Simulation summary

## MgPtCu2 [I-4m2]
DFT (r2SCAN) results
maximum ρλ over the transport axes: 12.9 ×10⁻¹⁶ Ω m²

## V2Mn3Ga [Cmmm]
DFT (r2SCAN) results
maximum ρλ over the transport axes: 18.6 ×10⁻¹⁶ Ω m²
transport spin polarisation: 85 %

## Y3PdZn3Si2 [P-62m]
DFT (r2SCAN) results
maximum ρλ over the transport axes: 29.6 ×10⁻¹⁶ Ω m²

## HfPd5In2 [I4/mmm]
DFT (r2SCAN) results
maximum ρλ over the transport axes: 28.4 ×10⁻¹⁶ Ω m²

## PtInGe [P4/nmm]
DFT (r2SCAN) results
maximum ρλ over the transport axes: 15.6 ×10⁻¹⁶ Ω m²

## AgAuZn14 [Amm2]
DFT (r2SCAN) results
maximum ρλ over the transport axes: 12.7 ×10⁻¹⁶ Ω m²

## Mg2PdBi [P4/mmm]
DFT (r2SCAN) results
maximum ρλ over the transport axes: 11.9 ×10⁻¹⁶ Ω m²

## Y3PdCd3Ge2 [P-62m]
DFT (r2SCAN) results
maximum ρλ over the transport axes: 53.6 ×10⁻¹⁶ Ω m²